compound & system & theory & remark & d_TS(C-O), breaking bond [Å] & modulus of the imaginary harmonic frequency of the transition structure on a rigid slab [cm-1] & net Bader charge of the adsorbate at the transition state [e] & ZPE correction to the forward barrier [eV] \\
\hline
the reaction HCHO* → CH2* + O* on Al-terminated Ni2Al3(10-11) & - & rev-vdW-DF2 & - & 2.12 & 353 & -2.14 & -0.09 \\
elementary step HCHO* → CH₂* + O* on Cl-covered Mo(110) with 8.9 preadsorbed Cl atoms per nm² & simulation cell of 1.12 nm² in the surface plane & rev-vdW-DF2 & the layer rearranges into a higher form than its reference, and a lower one may exist & 1.82 & 510 & -1.09 & -0.06 \\
reaction HCOOH* → HCO* + OH* on Rh(111) precovered with 2.5 Me-amd per nm² & 1.57 nm² cell, Me-amd: N,N'-dimethylacetamidinate & rev-vdW-DF2 & the barrier may be too high, as the path starts above the reactants' lowest state & 2.13 & 147 & -0.70 & -0.05 \\
HCOOH* dissociation into HCO* and OH* on Ru(101̄5) with 5.9 preadsorbed C₂H₅ per nm² & simulation cell of 1.35 nm² in the surface plane & rev-vdW-DF2 & the layer has a lower arrangement that the search missed; the barrier may be too high, as the path starts above the reactants' lowest state; the layer rearranges into a higher form than its reference, and a lower one may exist; the search may have missed a lower arrangement of the layer & 1.61 & 74 & -0.75 & -0.03 \\
the reaction CH3C(O)CHC(CH2)O* → CH3CCHC(CH2)O* + O* on Al/Cu-terminated η2-CuAl(001) (axes b < c < a) & - & rev-vdW-DF2 & - & 1.85 & 231 & -2.98 & -0.09 \\
HCO(a) → CH(a) + O(a) on RuAl(110)-Al/Ru & - & rev-vdW-DF2 & - & 1.73 & 465 & -1.43 & -0.05 \\
the reaction CHCO* → CHC* + O* on Ir(100) & - & rev-vdW-DF2 & - & 1.89 & 459 & -0.87 & -0.05 \\